First-principles data

## 4H-SiC (No. 186), beryllium–titanium complex (Be_Si–Ti_Si), 4H polytype, charge -2, on the Si site with 4 C at 1.89 to 1.90 Å and the Si site with 4 C at 1.88 to 1.89 Å, atom: Ti with 4 C at 1.93 to 2.09 Å, part of the defect
HSE06 ΔSCF on r2SCAN geometries results
remark: such values missed their lab check, which had only other elements
ΔE_B(Ti 2p) relative to Ti_Si (q = 0): -1.09 eV

## monoclinic HfO2, titanium–lithium complex (Ti_Hf–Li_i), charge +1, atom: Ti with 7 O at 1.91 to 2.49 Å and 1 Li at 2.37 Å, part of the defect
r2SCAN ΔSCF results
remark: such values missed their lab check, which had only other elements
ΔE_B(Ti 2p) relative to Ti_Hf (q = 0): 0.24 eV
initial-state Ti 2p binding-energy shift with respect to the Ti_Hf defect with charge 0: 0.24 eV
final-state component of the Ti 2p CLS (vs. Ti_Hf with q = 0): 0.00 eV